Gd substituting for Hf (Gd$_{\mathrm{Hf}}$) in monoclinic hafnium dioxide (space group P2$_{1}$/c) was studied in DD-RSH-CAM (remark: 4f levels left out), where its (+1/−1) transition level above the valence band equals 1.48 eV and its (+1/−1) transition level below the conduction band equals 5.39 eV.

Within r2SCAN meta-GGA, a (111)-oriented surface of cubic Al1 Au2 Zr3 (space group Fd-3m) (top layer 3 Al, then Au) is found to have an E$_{vac}$ − E$_{F}$ of 4.15 eV.

Li vacancy in Cs3LiTi7O16 (space group P1) was studied in r2SCAN with HSE06 band edges (remark: further charges may be stable), where its emission FWHM at 300 K for electron capture in charge state 0 equals 0.75 eV.

A single Pd ↔ Si site swap in orthorhombic palladium silicide (space group Pnma) (charge: 0) was studied in r2SCAN meta-GGA, where its site-exchange energy for two neighboring atoms equals 2.75 eV.

Within DD-RSH-CAM, a Te-on-Hg antisite defect (Te$_{\mathrm{Hg}}$) in orthorhombic ordered Hg$_{0.25}$Zn$_{0.75}$Te (space group Pmn2$_{1}$) (remark: further charges may be stable) is found to have a (+2/+1) double donor level above the valence band of 0.12 eV, a (+2/+1) double donor level below the conduction band of 1.92 eV, a (+1/0) donor level above the valence band of 0.35 eV, a (+1/0) donor level below the conduction band of 1.70 eV, a (0/−2) transition level above the valence band of 1.36 eV and a (0/−2) transition level below the conduction band of 0.68 eV.

A vacancy on the O sublattice (V$_{\mathrm{O}}$) in orthorhombic O7 S1 Te2 (space group Pmn2$_{1}$) (Wyckoff site 2a, x = 0, y = 0.06, z = 0.91) was studied in r2SCAN+rVV10 with HSE06 band edges (remark: further charges may be stable; The perfect crystal gains by a distortion that a defect or a carrier set off in another calculation, so it is probably unstable at 0 K, and these numbers are for the undistorted form), where its E$_{ZPL}$ (electron capture, initial charge +2) equals 2.43 eV, its lattice relaxation energy for electron capture by the +2 charge state equals 1.57 eV, its average phonon energy for electron capture in charge state +2 equals 42 meV, its HR factor S, lower limit (e⁻ capture, charge state +2) equals 37.3, its classical electron capture barrier for charge state +2 equals 0.12 eV and its photoluminescence peak energy for radiative recombination of a conduction-band electron with the defect in charge state +2 equals 0.87 eV.

Within r2SCAN with HSE06 band edges, Re substituting for C (Re$_{\mathrm{C}}$) in 4H-silicon carbide (Wyckoff site 2a, x = 0, y = 0, z = 0.19) (remark: further charges may be stable) is found to have a number of unpaired spins in charge state +3 of 0.00, a number of unpaired spins in charge state +2 of 1, a number of unpaired spins in charge state +1 of 2, a number of unpaired spins in charge state 0 of 1 and a number of unpaired spins in charge state -1 of 0.00.

Interstitial Zr (Zr$_{\mathrm{i}}$) in Ruddlesden–Popper Ba$_{3}$Zr$_{2}$O$_{7}$ was studied in r2SCAN with HSE06 band edges (remark: further charges may be stable), where its number of unpaired spins in charge state +4 equals 0.00 and its number of unpaired spins in charge state +3 equals 1.

Within r2SCAN+rVV10 with HSE06 band edges, As substituting for Se (As$_{\mathrm{Se}}$) in 2H-tungsten diselenide (space group P6$_{3}$/mmc) (growth conditions giving the lowest defect formation energy) is found to have a defect formation energy E^f for a mid-gap Fermi level of 0.25 eV.

monoclinic Hf1 Ta1 Te4 (space group P2/m) was studied in r2SCAN+rVV10, where its exfoliation energy (E$_{exf}$) equals 20.4 meV/Å^2, its per-atom exfoliation energy equals 86 meV per atom, its exfoliation energy E$_{exf}$ referenced to a more stable stacking sequence equals 22.6 meV/Å^2, its monolayer density of states at the Fermi level equals 0.44 per eV per atom and its work function of the layer equals 4.59 eV.

Within r2SCAN+rVV10 with HSE06 band edges, Mg on W's site in 2H-WS2 (space group P63/mmc) (in the growth that favours it most) (remark: further charges may be stable) is found to have a formation energy (charge +1, Fermi level at VBM) of 4.23 eV, a formation energy (charge 0, Fermi level at VBM) of 3.78 eV, a formation energy (charge -1, Fermi level at VBM) of 4.10 eV and a formation energy (charge -2, Fermi level at VBM) of 5.04 eV.

Within HSE06 hybrid DFT, a vacancy on the P sublattice (V$_{\mathrm{P}}$) in triclinic Ag1 P15 (space group P-1) (2i position, fractional coordinates 0.37, 0.55, 0.63) (remark: further charges may be stable) is found to have a (+1/−1) transition level above the valence band of 1.11 eV and a (+1/−1) transition level below the conduction band of 0.54 eV.

Within r2SCAN with HSE06 band edges, F substituting for O (F$_{\mathrm{O}}$) in monoclinic Sr$_{2}$ScSbO$_{6}$ (at (0.2, 0.01, 0.26) on a 4e lattice site) is found to have a (+1/−1) transition level above the valence band of 4.23 eV and a (+1/−1) transition level below the conduction band of 1.47 eV.

A (10-1)-oriented surface of X2-erbium monosilicate (top layer O, then O and Er) was studied in r2SCAN meta-GGA (remark: 4f levels left out), where its calculated energy gap at the surface equals 4.75 eV.

Within PBE0, the Ag–Li complex (Ag$_{\mathrm{Zn}}$–Li$_{\mathrm{i}}$) in zinc(II) oxide is found to have a (+1/0) donor level above the valence band of 0.96 eV.

N on O's site next to interstitial F in InGaZnO4 (space group P2/m) (an ordered alloy) was studied in HSE06 hybrid DFT (remark: N_O–F_i(0) can rearrange into a lower defect; the host may rearrange around N_O–F_i(0); N_O–F_i can rearrange into a lower defect; F_i can rearrange into a lower defect), where its binding energy of the complex ((N$_{\mathrm{O}}$–F$_{\mathrm{i}}$)$^{0}$ formed from N$_{\mathrm{O}}^{0}$ + F$_{\mathrm{i}}^{0}$, energy cost of separating the pair) equals 1.32 eV.

Within r2SCAN meta-GGA, the (102) surface of Sr2CuInO3S (space group P4/nmm) (ending in O over In, SrO and Cu) is found to have a Δz of surface O (positive away from the slab center) of 0.05 Å.

Within r2SCAN meta-GGA, the (100) surface of Ba2LaBiO6 (space group C2/m) (ending in O over 2 Ba, from the bulk band edges) is found to have an ionization potential (IP) of 4.48 eV.

Within r2SCAN meta-GGA, a neutral vacancy on the Al sublattice (V$_{\mathrm{Al}}$) in tetragonal Al1 Pd1 Rh1 Zn1 (space group P4mm) (under aluminum-rich conditions) is found to have a formation energy before relaxation of 2.58 eV and a net magnetic moment change Δμ of 0.0 μ_B.

Li substituting for Ca (Li$_{\mathrm{Ca}}$) in heidornite (Na$_{2}$Ca$_{3}$B$_{5}$O$_{8}$(SO$_{4}$)$_{2}$(OH)$_{2}$Cl) (at (0, 0.39, 0.25) on a 4e lattice site) was studied in r2SCAN with HSE06 band edges (remark: further charges may be stable), where its E$_{ZPL}$ (electron capture, initial charge 0) equals 5.56 eV, its lattice relaxation energy for electron capture by the 0 charge state equals 1.58 eV, its average phonon energy for electron capture in charge state 0 equals 107 meV, its HR factor S, lower limit (e⁻ capture, charge state 0) equals 14.7, its classical electron capture barrier for charge state 0 equals 2.51 eV and its photoluminescence peak energy for radiative recombination of a conduction-band electron with the defect in charge state 0 equals 3.98 eV.

Li substituting for Cd (Li$_{\mathrm{Cd}}$) in orthorhombic ordered Mg$_{0.25}$Cd$_{0.5}$Zn$_{0.25}$O (space group Imma) (at (0, 0, 0) on Wyckoff site 4a, growth optimized to form this defect) was studied in r2SCAN with HSE06 band edges (remark: further charges may be stable), where its formation energy (charge +1, Fermi level at VBM) equals 1.05 eV and its formation energy (charge -1, Fermi level at VBM) equals 1.40 eV.

A vacancy on the O sublattice (V$_{\mathrm{O}}$) in orthorhombic Ge1 O8 Y4 (space group Pnma) (Wyckoff position 4c at (0.12, 0.25, 0.78)) was studied in r2SCAN with HSE06 band edges (remark: further charges may be stable), where its number of unpaired spins in charge state +2 equals 0.00, its number of unpaired spins in charge state +1 equals 1 and its number of unpaired spins in charge state 0 equals 0.00.

Within r2SCAN meta-GGA, cubic Lu2 O7 Ta2 (space group Fd-3m) is found to have a NN Ta–O separation of 2.05 Å and a NN Lu–O separation of 2.20 Å.

A (100)-oriented surface of cubic ordered Cd$_{0.75}$Zn$_{0.25}$Se (space group P-43m) (top layer half a layer of Cd, then 2 Se) was studied in r2SCAN+rVV10, where its mean in-plane tensile surface stress equals 0.1 N/m.